When TlGaF6 in #148 is calculated with HSE06, the computed max. energy gap near EF is 4.967 eV and the computed E_LUMO − E_HOMO is 4.967 eV.
When a 2D slab of InAsS3 is calculated with vdW-DF3-opt2, the EA is 5.0 eV.